Computed values

Calculations on an extra Al atom in amorphous SiOCN with 11% H (charge +1, Fermi level at mid-gap, mean over cells' lowest sites) with PBEsol on r2SCAN geometries (remark: not checked against measurements; the glass is a bond-switching model) yield a solution energy with respect to elemental bulk Al of 0.63 eV and a dissolution energy with respect to a free Al atom of -3.18 eV.
Calculations on one CO2 molecule in amorphous SiO2 network averaging 1/6 OH group per Si atom (model stoichiometry Si36O75H6) (at the minimum-energy site of one simulation cell, centre 3.02 Å from the closest atom of the guest-free glass, closest contact O···O = 2.99 Å) with PBE0-D3(BJ) on r2SCAN+rVV10 geometries (remark: not checked against measurements; the glass is a bond-switching model) yield an energy of solution from the gas phase (negative if energetically favourable) of -0.46 eV.
With r2SCAN+rVV10 on r2SCAN geometries, we obtain for Cu_i in amorphous Ge2As3Se5 (q = +2 e, Fermi level in mid-gap, arithmetic mean over the global-minimum sites of the cells) (remark: not checked against measurements; a learned potential made the glass; the guest binds to a flaw of the glass in some cells; charge or spin leaves the guest in some cells) a solution energy with respect to elemental bulk Cu of 1.02 eV and a dissolution energy with respect to a free Cu atom of -3.11 eV.
With RPBE on r2SCAN geometries, we obtain for interstitial molybdenum in WC [P-6m2] (remark: not checked against measurements) a Mo defect formation energy (reference: elemental bulk Mo) of 10.89 eV.
Calculations on interstitial manganese in ZrN [Fm-3m] with RPBE on r2SCAN geometries (remark: not checked against measurements) yield a Mn defect formation energy (reference: elemental bulk Mn) of 6.54 eV.
Calculations on substitutional silicon on the nitrogen site in NbN [P-6m2] with RPBE on r2SCAN geometries (remark: not checked against measurements) yield a dissolution energy of Si with bulk Si and N2 as reference states of 4.85 eV.
With r2SCAN+rVV10, we obtain for one HF molecule in amorphous silicon oxycarbide with 9% C and no H (modelled as Si42C10O64) (at one cell's lowest site, centred 2.62 Å from the nearest atom of the undisturbed glass, closest contact H to O 1.69 Å) (remark: not checked against measurements; the glass is a bond-switching model; for the intact gas, which may also react with the glass) an energy of solution from the gas phase (negative if energetically favourable) of -0.59 eV and a solution-energy zero-point correction ΔE_ZPE of 0.08 eV.
Calculations on an interstitial Zn solute atom in hydrogenated amorphous silicon carbonitride SiCN:H (21% H) (charge state 0, ground-state site in each structural model, averaged over models) with r2SCAN (remark: not checked against measurements; the glass is a bond-switching model; the guest binds to a flaw of the glass in some cells) yield a solution energy with respect to elemental bulk Zn of -0.21 eV and a dissolution energy with respect to a free Zn atom of -1.69 eV.
With r2SCAN on r2SCAN+rVV10 geometries, we obtain for one HCl molecule in amorphous SiO2 of low density (at one cell's lowest site, centred 3.22 Å from the nearest atom of the undisturbed glass, closest contact H to O 1.97 Å) (remark: not checked against measurements; the glass is a bond-switching model) an energy of solution from the gas phase (negative if energetically favourable) of -0.23 eV.
With DD-PBE0 on r2SCAN geometries, we obtain for an extra In atom in amorphous Si2N2O (charge 0, mean over cells' lowest sites) (remark: not checked against measurements; a learned potential made the glass; charge or spin leaves the guest in some cells; the guest binds to a flaw of the glass in some cells) a dissolution energy with respect to a free In atom of -0.15 eV.
Calculations on one Kr atom in non-crystalline SiBCN with 8 atom % H (represented by Si28B24N54C8H10) (lowest-energy interstitial site of one cell, centre 2.92 Å from the nearest pristine host atom, shortest contact with the host Kr···H 2.93 Å) with r2SCAN+rVV10 (remark: not checked against measurements; the glass is a bond-switching model) yield an energy of solution from the gas phase (negative if energetically favourable) of -0.41 eV and a solution-energy zero-point correction ΔE_ZPE of 0.00 eV.
Calculations on interstitial silicon in TiB2 [P6/mmm] with r2SCAN (remark: not checked against measurements; may not be converged with the cell's size; it pushes an atom of B off its site) yield a Si defect formation energy (reference: elemental bulk Si) of 8.54 eV.
With r2SCAN+rVV10 on rescaled r2SCAN geometries, we obtain for F bound to the Ni vacancy in Ni2Si [Pnma] (lowest-energy V_Ni site, F neighbors: 1 Si, incl. E_f(V_Ni), μ_F from F2(g), μ_Ni from pure Ni) (remark: not checked against measurements) a solution energy without ZPE correction of 0.26 eV and an E_sol incl. r2SCAN ZPE of 0.28 eV.
Calculations on one Cl2 molecule in borophosphosilicate glass with three B and two P to 14 Si (modelled as Si28B6P4O75) (at one cell's lowest site, centred 2.87 Å from the nearest atom of the undisturbed glass, closest contact Cl to O 2.40 Å) with PBE0-D3(BJ) on r2SCAN+rVV10 geometries (remark: not checked against measurements; the glass is a bond-switching model) yield an energy of solution from the gas phase (negative if energetically favourable) of -0.19 eV.
With r2SCAN, we obtain for substitutional silicon on the aluminum site in NiAl [Pm-3m] (remark: not checked against measurements) a Si impurity formation energy, referenced to bulk Si and bulk Al of 0.38 eV.
Calculations on interstitial hydrogen in TiSi2 [Fddd] (preferred site, H chemical potential from H2(g)) with r2SCAN+rVV10 on rescaled r2SCAN geometries (remark: not checked against measurements) yield a solution energy without ZPE correction of 0.51 eV and an E_sol incl. r2SCAN ZPE of 0.58 eV.
With PBEsol on r2SCAN geometries, we obtain for an interstitial Mo solute atom in hydrogenated amorphous silicon carbonitride SiCN:H (39% H) (charge state 0, ground-state site in each structural model, averaged over models) (remark: not checked against measurements; the glass is a bond-switching model; this method may prefer other sites) a solution energy with respect to elemental bulk Mo of 2.82 eV and a dissolution energy with respect to a free Mo atom of -4.29 eV.
Calculations on one H2O molecule in glassy La2O3 (lowest-energy interstitial site of one cell, centre 2.45 Å from the nearest pristine host atom, shortest contact with the host H···O 1.51 Å) with r2SCAN+rVV10 (remark: not checked against measurements; a learned potential made the glass; bonds of the glass change; for the intact gas, which may also react with the glass; the energy may include a settling of the glass) yield an energy of solution from the gas phase (negative if energetically favourable) of -0.95 eV and a solution-energy zero-point correction ΔE_ZPE of 0.09 eV.
With PBEsol on rescaled r2SCAN geometries, we obtain for H trapped at a vacancy of Ir in IrSi [Pnma] (H next to 1 Ir and 1 Si, including the vacancy's formation, H taken from H2 gas, removed Ir referred to the pure element) (remark: not checked against measurements) a solution energy without ZPE correction of 1.67 eV and an E_sol incl. r2SCAN ZPE of 1.74 eV.
Calculations on Ta on W's site in WSi2 [I4/mmm] (rich limits set by the pure elements or spontaneous vacancies, ignoring other compounds) with PBEsol on r2SCAN geometries (remark: not checked against measurements; may not be converged with the cell's size) yield an E_sol(Ta), W-rich, μ_Ta = E_bulk(Ta) of -0.24 eV and an E_sol(Ta), Si-rich, μ_Ta = E_bulk(Ta) of -1.57 eV.
With r2SCAN, we obtain for substitutional magnesium on the titanium site in TiAl3 [I4/mmm] (remark: not checked against measurements) a Mg impurity formation energy, referenced to bulk Mg and bulk Ti of 2.17 eV.
Calculations on In_i in amorphous Si4O5N2 (q = +3 e, Fermi level in mid-gap, arithmetic mean over the global-minimum sites of the cells) with PBEsol on r2SCAN geometries (remark: not checked against measurements; a learned potential made the glass) yield a solution energy with respect to elemental bulk In of 5.78 eV and a dissolution energy with respect to a free In atom of 3.06 eV.
Calculations on O bound to the Ta vacancy in TaC [Fm-3m] (O-Ta coordination number 5, off-lattice host C, incl. vacancy formation, μ_O from H2O with H2 as product, μ_Ta from the pure element) with r2SCAN+rVV10 on rescaled r2SCAN geometries (remark: not checked against measurements) yield a solution energy without ZPE correction of 5.06 eV and an E_sol incl. r2SCAN ZPE of 4.82 eV.
Calculations on C bound to the Al vacancy in PtAl2 [Fm-3m] (C next to 4 Al and 1 Pt, host Pt displaced off the lattice sites, including the vacancy's formation, C taken from diamond, removed Al referred to the pure element) with PBEsol on rescaled r2SCAN geometries (remark: not checked against measurements) yield a solution energy without ZPE correction of 4.08 eV.
Calculations on one HCl molecule in F-doped silicon oxide (SiOF) with 7 at.% F (amorphous Si36F8O68 model) (lowest-energy interstitial site of one cell, centre 3.23 Å from the nearest pristine host atom, shortest contact with the host H···F 2.10 Å) with r2SCAN on r2SCAN+rVV10 geometries (remark: not checked against measurements; the glass is a bond-switching model) yield an energy of solution from the gas phase (negative if energetically favourable) of -0.22 eV.
Calculations on copper at a substitutional site in W [Pm-3n] (most stable of the symmetry-inequivalent sites) with r2SCAN (remark: not checked against measurements) yield a Cu defect formation energy (reference: elemental bulk Cu) of 1.23 eV.
Calculations on Sn_i in amorphous Cu50Ta50 (geometry-optimized from the largest cavities, site average) with PBEsol on r2SCAN geometries (remark: not checked against measurements; a learned potential made the glass) yield a solution energy with respect to elemental bulk Sn of 0.57 eV.
With PBE0-D3(BJ) on r2SCAN+rVV10 geometries, we obtain for one Ar atom in glassy Si2N2O (lowest-energy interstitial site of one cell, centre 2.53 Å from the nearest pristine host atom, shortest contact with the host Ar···O 2.70 Å) (remark: not checked against measurements; a learned potential made the glass) an energy of solution from the gas phase (negative if energetically favourable) of 0.54 eV.
With optB86b-vdW on r2SCAN geometries, we obtain for interstitial Si in HfN [Fm-3m] (remark: not checked against measurements; it pushes an atom of N off its site) a Si defect formation energy (reference: elemental bulk Si) of 7.39 eV.
Calculations on Mo_i in amorphous Ni60Nb40 (geometry-optimized from the largest cavities, site average) with PBEsol on r2SCAN geometries (remark: not checked against measurements; a learned potential made the glass) yield a solution energy with respect to elemental bulk Mo of 0.81 eV.
Calculations on substitutional germanium on the silicon site in NiSi [Pnma] with r2SCAN (remark: not checked against measurements) yield a Ge impurity formation energy, referenced to bulk Ge and bulk Si of 0.52 eV.
With PBEsol on r2SCAN geometries, we obtain for an extra Co atom in borosilicate glass with four B to 15 Si (charge +2, Fermi level at mid-gap, mean over cells' lowest sites) (remark: not checked against measurements; the glass is a bond-switching model) a solution energy with respect to elemental bulk Co of 5.23 eV and a dissolution energy with respect to a free Co atom of -0.59 eV.